Calculated properties

hybrid DFT (HSE06) gives a (011) slab of ZnSnAsP (I2$_{1}$2$_{1}$2$_{1}$, orthorhombic) (a half layer of As termination above Zn, from the bulk band edges) an IP of 4.83 eV.

DFT (r2SCAN) gives a (10$\bar{1}$) slab of Ba$_{3}$NF$_{3}$ (P2$_{1}$/m, monoclinic) (F termination above F and Ba, from the bulk band edges) an IP of 2.67 eV.

r²SCAN+rVV10 gives a (011) slab of C$_{3}$H$_{9}$AsN$_{6}$O$_{4}$ (P$\bar{1}$, triclinic) (H termination above H$_{2}$O$_{2}$, from the bulk band edges) an IP of 6.34 eV.

DFT (r2SCAN) predicts that a (100) slab of Mg(BF$_{4}$)F (C2/c, monoclinic) (F termination above MgBF$_{3}$, from the bulk band edges) has an IP of 9.82 eV.

hybrid DFT (HSE06) predicts that the (11-1) surface of CoPO3F·3H2O (P-1) (ending in 2 O over 2 H, from the bulk band edges) has an IP of 7.47 eV.

hybrid DFT (HSE06) predicts that a (1$\bar{1}$0) slab of Cu$_{2}$ZnSnSe$_{3}$S (P1, triclinic) (CuSe termination above ZnSe, from the bulk band edges) has an IP of 6.16 eV.

hybrid DFT (HSE06) gives a (110) slab of ordered CdTe$_{0.75}$Se$_{0.25}$ (P$\bar{4}$3m, cubic) (Cd$_{2}$TeSe termination above Cd, from the bulk band edges) an IP of 5.80 eV.

r²SCAN+U predicts that a (11$\bar{1}$) slab of FeSbO$_{2}$F$_{2}$ (C2/c, monoclinic) (F termination above Sb, from the bulk band edges) has an IP of 6.30 eV.

DFT (r2SCAN) predicts that the (010) surface of Na3GaF6 (P21/c) (ending in F over F, from the bulk band edges) has an IP of 9.43 eV.

DFT (r2SCAN) predicts that the (021) surface of CsUVO6 (P21/c) (ending in half a plane of O over Cs, from the bulk band edges) has an IP of 6.36 eV.

DFT (r2SCAN) gives a (100) slab of barium germanide (Ba$_{2}$Ge) (Pnma, orthorhombic) (Ba termination above Ba, from the bulk band edges) an IP of 1.89 eV.

r²SCAN+rVV10 predicts that a (110) slab of ordered CdTe$_{0.875}$Se$_{0.125}$ (F$\bar{4}$3m, cubic) (Cd$_{4}$Te$_{3}$Se termination above Cd$_{4}$Te$_{4}$, from the bulk band edges) has an IP of 5.53 eV.